Simulation summary

| formula | system | method | remark | result |
|---|---|---|---|---|
| NH₂/NH-bearing a-Si₃N₄ + 5.2 HF(ads)/nm² in a rearranged geometry | reaction HF(g) → HF(surface, split or whole), A = 1.16 nm² per surface cell | HSE06//r2SCAN+rVV10 | not checked against measurements; a rebuilt layer, which a real surface needn't reach; its edge-sharing tetrahedra may be unusually reactive; one patch of a glass that a learned potential made | average reaction energy from zero to this coverage -1.78 eV; mean energy of reaction for raising the coverage from 3.4 per nm² to this value -1.60 eV |
| amorphous Ga-Zn mixed oxide with a molar Ga-to-Zn ratio of 1:5 | Ga atom (bonded to 4 O; 3.57 Å from the defect) at an O vacancy holding one H (charge -1; as H on metal; the missing O was bonded to 1 Ga and 2 Zn; nearest metals Zn at 1.8 Å, Zn at 2.1 Å, Zn at 2.7 Å, Zn at 2.7 Å and Ga at 2.9 Å) | LAK on r2SCAN geometries | such values missed their lab check; a learned potential made the glass; metals trap two of the electrons, and in HSE06 such forms are almost never as stable as charge +1 | ⁷¹Ga NMR quadrupolar coupling parameter C_Q 10.7 MHz |
| clean monoclinic HfO₂(001) | ordered monolayer of the phosphonic acid C10H6F17O3P (R-PO(OH)2 → RPO3H* + H*, R = 1H,1H,2H,2H-perfluorodecyl, H* on a surface anion) | rev-vdW-DF2 | not checked against measurements; a small difference, which magnifies errors; at one density or more, includes a rearrangement of the surface; at one density or more, protons moved, so the layer isn't quite the equation's product | reaction energy ΔE_r per molecule inserted into the monolayer (from 2.53 to 3.79 molecules/nm², negative if downhill) -3.4 eV |
| the gas-phase dissociative electron attachment e⁻ + SnMe2(NH2) → SnMe2 + NH2⁻ | - | PBE0-D3(BJ)//ωB97X-D3(BJ) | not checked against measurements | thermodynamic threshold energy at 0 K 1.58 eV |
| gaseous MoH2(NH2)Cp(CO)2 | - | ωB97X-D3(BJ) | a species has a lower, rearranged form | μ 2.30 D |
| pseudomorphic Ni film on Pt(110) | - | r2SCAN+rVV10 | this method missed its lab check on wetting; the program warned about an electronic state; the slab's magnetism may be an artefact | energy per atom to bury the first monolayer beneath the top substrate layer 0.23 eV |
| the gas-phase ion-pair formation e⁻ + Cu(acac) → Cu⁺ + acac⁻ + e⁻ | acac: acetylacetonato | ωB97M-V//ωB97X-D3(BJ) | not checked against measurements | thermodynamic threshold energy at 0 K 8.40 eV |
| amorphous oxide with a metal composition of In:Ga:Zn = 10:1:1 | In atom (neighbours O at 2.12, 2.18, 2.19, 2.19 and 2.44 Å; H at 1.78 Å; nearest metal Ga at 3.19 Å; 1.78 Å from the defect) at interstitial H (charge -1; as H on metal; nearest metals In at 1.8 Å, In at 2.0 Å, Ga at 3.2 Å, In at 3.3 Å and Zn at 3.5 Å) | LAK on r2SCAN geometries | such values missed their lab check, which had only other elements; a learned potential made the glass; usually not the lowest form at this charge | ¹¹⁵In quadrupole coupling C_Q (eQV_zz/h) -219 MHz; quadrupolar asymmetry 0.66 |